Computed values

Mg2ZrPt intermetallic [Cmcm] by r2SCAN meta-GGA => quadrupole coupling size (Zr) 50.0 MHz, highest NQR line (Zr) 14.6 MHz
RbLi2(BH4)3 [P6_222] by r2SCAN meta-GGA => quadrupole coupling size (Li) 0.097 MHz, highest NQR line (Li) 0.054 MHz